[CCSD(T)//ωB97X-D3(BJ)] removal of one oxygen atom from an isolated NO3 molecule to leave NO2, parent molecule: the neutral radical of the nitrato ligand (remark: not checked against measurements): ΔE_diss(0 K) = 1.97 eV
[PBE0-D3(BJ)//ωB97X-D3(BJ)] gas-phase dissociation Sn(hmds)2 → Sn(hmds) + hmds, hmds: bis(trimethylsilyl)amido (remark: not checked against measurements): ΔE_diss(0 K) = 3.27 eV
[r²SCAN-D4//ωB97X-D3(BJ)] the gas-phase dissociation SrF2 → SrF + F (remark: not checked against measurements): ΔE_diss(0 K) = 5.89 eV
[PBE0-D3(BJ)//ωB97X-D3(BJ)] gas-phase dissociation Ni(CO)2(py) → Ni(CO)(py) + CO, py: pyridine (remark: not checked against measurements): ΔE_diss(0 K) = 1.25 eV
[r²SCAN-D4//ωB97X-D3(BJ)] gas-phase dissociation SnCpCl3 → SnCpCl2 + Cl (remark: not checked against measurements): ΔE_diss(0 K) = 3.48 eV
[PBE0-D3(BJ)//ωB97X-D3(BJ)] the gas-phase dissociation NbOBr2 → NbOBr + Br (remark: not checked against measurements): ΔE_diss(0 K) = 4.13 eV
[CCSD(T)//ωB97X-D3(BJ)] removal of one sulfur atom from an isolated MoSCl molecule to leave MoCl (remark: not checked against measurements; some of this molecule's thresholds have a large triples correction): ΔE_diss(0 K) = 4.50 eV
[B2GP-PLYP-D3(BJ)//ωB97X-D3(BJ)] the gas-phase dissociation Si(iPr)F3 → Si(iPr)F2 + F (remark: not checked against measurements): ΔE_diss(0 K) = 6.95 eV
[ωB97M-V//ωB97X-D3(BJ)] removal of one oxygen atom from an isolated MoO2ClI molecule to leave MoOClI (remark: not checked against measurements; unsure, as CCSD(T) disagrees): ΔE_diss(0 K) = 5.70 eV
[ωB97M-V//ωB97X-D3(BJ)] ZrF2(OH) + OH dissociation channel of the isolated ZrF2(OH)2 molecule (remark: not checked against measurements): ΔE_diss(0 K) = 5.48 eV
[r²SCAN-D4//ωB97X-D3(BJ)] gas-phase dissociation pyrimidine → C4H3N2 (SMILES [c]1cncnc1) + H (remark: not checked against measurements): ΔE_diss(0 K) = 4.61 eV
[ωB97M-V//ωB97X-D3(BJ)] gas-phase dissociation PhEt → CH2Ph + CH3, parent molecule: ethylbenzene (remark: not checked against measurements): ΔE_diss(0 K) = 3.33 eV
[B2GP-PLYP-D3(BJ)//ωB97X-D3(BJ)] removal of one chlorine atom from an isolated LuCl2 molecule to leave LuCl (remark: not checked against measurements): ΔE_diss(0 K) = 4.37 eV
[PBE0-D3(BJ)//ωB97X-D3(BJ)] the gas-phase dissociation SbHF → SbF + H (remark: not checked against measurements): ΔE_diss(0 K) = 2.49 eV
[CCSD(T)//ωB97X-D3(BJ)] removal of one hydrogen atom from an isolated P(O)H2 molecule to leave P(O)H (remark: not checked against measurements): ΔE_diss(0 K) = 2.00 eV
[PBE0-D3(BJ)//ωB97X-D3(BJ)] gas-phase dissociation MnMe2 → MnMe + CH3 (remark: not checked against measurements; a ground state's spin is unsure): ΔE_diss(0 K) = 2.69 eV